We ran r²SCAN+rVV10 on wurtzite AlN with B on 16.7% of the cation sites ((0001) film at -1% biaxial strain, one quasi-random Al40B8N48 cell) (remark: this method missed its lab check; functionals disagree widely) and found that its thickness-mode electromechanical coupling coefficient kt² is 1.5 %. When Be and Sn co-doped wurtzite GaN (8.33% and 8.33% of cation sites, respectively) (stress-free, one quasi-random Ga40Be4Sn4N48 cell) is calculated with r²SCAN (remark: not checked against measurements), the thickness-mode electromechanical coupling coefficient kt² is 1.4 %.